Crystal & Symmetry & Case & experimental value & Theory & Remark & γ_surf [J/m^2] \\
\hline
Zr2WRe3 & R-3 & (10-17) surface & - & r²SCAN & - & 3.10 \\
Ta₂O₅ & I4̄ & (211) surface plane & - & r²SCAN & may be polar & 1.30 \\
Ni₃Hf & I4/mmm & (116) surface plane, spin-unpolarized & - & r²SCAN & - & 2.43 \\
MgLiNaSiTe₄ & Pc & (110) surface plane & - & r2SCAN+rVV10 & - & 0.34 \\
Ga₂InSb₃ & Cc & (101) surface plane & - & r2SCAN+rVV10 & - & 0.63 \\
OsGe₂ & Cmce & (101) surface plane & - & r2SCAN+rVV10 & - & 1.39 \\
Sc₂₀O₁₉ & I4/m & (130) surface plane & - & r2SCAN+rVV10 & - & 1.43 \\
ordered ZnTe₀.₅Se₀.₅ & R3m & (112̄0) surface plane & - & r2SCAN+rVV10 & - & 0.43 \\
ordered TiCuGe₀.₅Si₀.₅ & Pmn2₁ & (103) surface plane & - & r²SCAN & - & 1.90 \\
AcSBr & P2₁/c & (111) surface plane & - & r2SCAN+rVV10 & - & 0.53 \\
Dy2O2S & P63/mmc & (20-21) surface & - & r²SCAN & may be polar & 1.26 \\
alpha-AlO₂H & - & (100) surface plane & AlO2H (boehmite, Cmcm): mean surface energy = 0.5 J/m² & r²SCAN & - & 0.74 \\
PtSc₂Ge₆ & Cmmm & (061) surface plane & - & r²SCAN & - & 1.06 \\
HfCuKSe₃ & Pnma & (201) surface plane & - & r²SCAN & - & 0.42 \\
Ac₃GeS₂ & Immm & (105) surface plane & - & r²SCAN & - & 0.68 \\
PrOs2 & P63/mmc & (10-10) surface & - & r2SCAN+rVV10 & - & 2.03 \\